crystal & case & theory & remark & result \\
\hline
pristine TiN(100) & reaction C4H9S* + H2 → BuSH + H* at a full inhibitor layer of butanethiol (bound by BuSH → C4H9S* + ½ H2; 5.6 per nm²), slab cell with a surface area of 1.78 nm² & r2SCAN+rVV10 & an unconfirmed saddle & Bader charge of the reacting S atom at the transition state -0.22 e \\
Cu (111), bare & reaction thiophene → C4H4S* (with its ring open), slab cell with a surface area of 0.88 nm² & r2SCAN+rVV10 & - & Bader charge of the reacting S atom at the transition state -0.09 e; Bader charge of the reacting C atom at the transition state -0.32 e \\